DFT results

* substrate-free ZrO2 film 8 cation layers thick, cut parallel to the (101) plane of the tetragonal P42/nmc crystal, indexed on a 3.6 × 3.6 × 5.2 Å cell, with 4 H2O taken up on each face per 45 Å² cell: r2SCAN+rVV10 (remark: not checked against measurements) energy relative to the bulk monoclinic (P21/c) phase and free H2O at 0 K 9.1 meV per cation, energy of the crystal that it was cut from relative to the bulk monoclinic (P21/c) phase 60.9 meV per cation
* a free-standing (100) film of 8 cation layers cut from tetragonal (P42/nmc) HfO2, indexed on a 3.6 × 3.6 × 5.2 Å cell, with 2 H2O taken up on each face per 37 Å² cell: r2SCAN+rVV10 (remark: not checked against measurements) energy relative to the bulk monoclinic (P21/c) phase and free H2O at 0 K 208.1 meV per cation, energy of the crystal that it was cut from relative to the bulk monoclinic (P21/c) phase 127.8 meV per cation
* a free-standing (-101) film of 8 cation layers cut from monoclinic (P21/c) Hf0.5Zr0.5O2, Hf and Zr in alternate planes, with 3 H2O taken up on each face per 35 Å² cell: r2SCAN+rVV10 (remark: not checked against measurements) energy relative to the bulk monoclinic (P21/c) phase and free H2O at 0 K -73.9 meV per cation